ordered GeSe<sub>0.75</sub>S<sub>0.25</sub> in P-1, indium atom occupying a germanium lattice site (InGe), ordered alloy, Wyckoff 2i, site coordination 1 S + 2 Se, d<sub>avg</sub> = 2.53 Å | DD-RSH-CAM | nearest-neighbour In–S distance, charge state +1: 2.57 Å | displacement of In from the lattice site in charge state +1: 0.14 Å | nearest-neighbour In–S distance, charge state 0: 2.65 Å | displacement of In from the lattice site in charge state 0: 0.21 Å | nearest-neighbour In–S distance, charge state -1: 2.77 Å | displacement of In from the lattice site in charge state -1: 0.34 Å